compound & case & theory & remark & result \\
\hline
β-Si3N4(0001) surface with 6.0 OH and 6.0 NH groups per nm² & N atom (in C11H24N3Zr; bonded to 2 C and Zr; N-C 1.45 Å, N-Zr 2.11 Å) of reacted ZrCp(NMe2)3 (turned into C11H24N3Zr (with H from the slab, on O)), coverage 0.67 per nm² & PBEsol ΔSCF on r2SCAN+rVV10 geometries & its lab check passed, but had no case like this; the surface is metastable, as it has a lower form; other products may be lower & N 1s binding energy (referenced to the vacuum level of the adsorbate-free surface, calibrated to one measured line) 402.77 eV; binding energy offset of the nitrogen 1s photoemission peak from the substrate's own peak -0.14 eV \\
MoS2 monolayer after addition of F at an areal density of 5.7 per square nanometre & recoil ejection of MoF6S2 from the surface, kick along the outward normal to the group MoF6S2 as a whole, which has 1 Mo-S bond to the surface and whose Mo lies 2.59 Å below the highest atom, 1.40 nm² cell at 0 K, one trajectory after a recoil of 0.5506 eV & r2SCAN molecular dynamics & - & largest slab-atom displacement at the moment the ejected MoF6S2 comes clear 0.24 Å \\
ZB indium phosphide & defect pair of a P-on-In antisite and a P-on-In antisite, charge -2, C1 symmetry & PBEsol at r2SCAN's lattice & further local modes may be missing & mean distance from P to 3 P neighbours (for one of the defect's two P, 64-site cell, one k-point) 2.192 Å; mean distance from P to 2 P neighbours (for the other of the defect's two P, 64-site cell, one k-point) 2.202 Å \\
polar Pca2₁ HfO2 with cation-site fractions of 6.25% Si and 6.25% Ti & stress-free, one quasi-random Hf28Si2Ti2O64 cell & r2SCAN+rVV10 & not checked against measurements; the polar phase is strongly distorted; uncertain, as one strain is very soft & arithmetic mean of the Voigt and Reuss bulk moduli 168 GPa; Hill shear modulus, GH 72 GPa \\
freestanding (101)-oriented ZrO2 thin film 8 cation layers thick, cut from the ferroelectric orthorhombic Pca2_1 phase & polar axis c, at +1.5% biaxial strain, bare & one-shot HSE06 on r2SCAN+rVV10 orbitals and geometries & not checked against measurements; it may have no barrier to the lower form; only metastable; the k-mesh can miss a band edge & electron affinity E_vac − EC (bulk EC, surface with positive bound polarization charge) 1.23 eV \\
wurtzite zinc oxide & Hf at the Zn position, charge +2 & PBEsol (partly with r2SCAN force constants) + T-matrix & not checked against measurements; the defect's scattering is probably a little low; a charged defect's resonance can depend on the cell's size; the change in the bonds probably reaches beyond the atoms calculated & lowest resonant phonon-scattering frequency, sharp or broad, from the scattering phase shifts 1.5 THz \\
amorphous InGaZnO4 quenched at 3 K/ps & O atom (bonded to 2 In and 1 Ga at 1.91 to 2.15 Å), defect-free, quenched sample 6 & LAK on r2SCAN geometries & such values missed their lab check; a learned potential made the glass & ¹⁷O QCC (C_Q) 3.62 MHz \\
amorphous In-Ga-Zn oxide (In:Ga:Zn = 2:1:3) & O atom (bonded to 2 In and 1 Ga; to 2 In, 1 Ga and 1 Zn without the defect; 3.03 Å from the defect) at interstitial H (charge -1; as H on metal; nearest metals Zn at 1.6 Å, Zn at 1.7 Å, Ga at 2.5 Å, Zn at 2.5 Å and Ga at 3.0 Å) & r2SCAN & not checked against measurements; a learned potential made the glass; usually not the lowest form at this charge; without the cell's charged background, about 0.2 eV higher per unit of positive charge; with the core hole its sign may differ & initial-state ΔBE(O 1s) vs. the O mean in the defect-free film -0.06 eV; ΔEB(O 1s, initial state) with respect to the same site in the defect-free cell 0.01 eV \\
oxidation of the Si–H bond of SiF3-H in aqueous H2O2/HF solution & 3 further explicit waters, etchant at 1 mol/L, its parts already together, multistep oxidation & ωB97M-V/SMD//B3LYP-D4 & this method missed its lab check & ΔGRC relative to isolated reactants (T = 25 °C) 23.8 kJ mol⁻¹; G(TS1) − G(separated reactants) for Si–O bond formation with H transfer at 25 °C 36.6 kJ mol⁻¹; free energy of the adduct intermediate relative to the isolated reactants at 25 °C 24.7 kJ mol⁻¹; TS2 free energy at 25 °C referenced to infinitely separated reactants (H-O bond making, Si-H and O-O bond breaking) 80.2 kJ mol⁻¹; relative Gibbs energy of the post-reaction complex (25 °C, separated reactants as zero) -480.2 kJ mol⁻¹ \\
CH3C(CH2)CH3 adsorbed on (112)-oriented, Si-terminated tetragonal WSi2 after prior adsorption of 7.2 N atoms/nm² & 1.24 nm² cell & r2SCAN+rVV10//rev-vdW-DF2 & the same calculation in rev-vdW-DF2 missed its lab check on clean surfaces; the surface itself rearranges & binding energy to the surface (negative if bound) -1.30 eV; ΔΔE_ads vs. clean surface (positive = weaker binding) 0.12 eV \\
hexagonal 2H-MoS2 (P63/mmc) with Mo sites 4.17% occupied by Fe (7.7×10²⁰ dopants/cm³) & bulk layered crystal, periodic array of neutral dopants, at the undoped r2SCAN+rVV10 lattice, site symmetry mm2, no spin-orbit coupling & LAK on r2SCAN+rVV10 geometries & not checked against measurements; another form is close in energy, and other methods may prefer it & shift on doping of the fourth-lowest level into which the conduction band edge splits (minority spin) 0.276 eV; spectral weight of the fourth-lowest level into which the conduction band edge splits (minority spin) 12 % \\
gaseous TiCpH2 & name: (cyclopentadienyl)dihydridotitanium & G0W0@ωB97X-D3(BJ)//ωB97X-D3(BJ) & not checked against measurements & IE of occupied level 7, numbered from the top with degenerate levels merged 10.3 eV; IE of occupied level 8, numbered from the top with degenerate levels merged 13.7 eV; IE of occupied level 9, numbered from the top with degenerate levels merged 13.9 eV; IE of occupied level 10, numbered from the top with degenerate levels merged 14.3 eV; IE of occupied level 11, numbered from the top with degenerate levels merged 18.0 eV; IE of occupied level 12, numbered from the top with degenerate levels merged 18.5 eV \\